We ran r2SCAN+rVV10 on a shorted metal-ferroelectric-metal structure of Pca2_1 Hf0.5Zr0.5O2(001) with Mo(110) as top and bottom electrodes (8 cation planes thick, ordered alloy, bcc Mo strained to fit the film, abrupt single-domain model, polarization counted from cubic fluorite, with 1/2 N added for each outermost cation at its top interface, polarized away from the top interface, at the interface that the polarization points away from) (remark: not checked against measurements) and found that its maximum vertical offset Δz of the film's O from its outermost cations (positive toward the electrode) is 1.78 Å.